First-principles data

Calculations on Ti2Zr3Zn (P4/mmm) with WC yield a V/N of 19.1 A^3/atom. Calculations on AlAgSTe (I212121) with DFT-PBEsol yield a V/N of 24.9 A^3/atom. With MACE-MPA-0 (machine-learned potential), we obtain for ordered Si0.5Ge0.5O2 (C2/c) a V/N of 13.0 A^3/atom. With SG4, we obtain for CdSiCl6 (R-3) a V/N of 22.0 A^3/atom. Calculations on RuNb2HfN4 (P3m1) with DFT (LDA) yield a V/N of 10.7 A^3/atom. With DFT-r2SCAN, we obtain for Ni4AgNb (F-43m) a V/N of 12.4 A^3/atom. Calculations on W2HfSi6 (C222) with AM05 yield a V/N of 14.0 A^3/atom. Calculations on AgBS2 (I-42d) (-2% biaxial strain in the (001) plane) with DFT-r2SCAN yield a V/N of 15.9 A^3/atom.